Computed values

Crystal, Space group, Method, Volume per atom [Å³ per atom]
WMo2, "Cmme, #67", r²SCAN+SOC, 15.7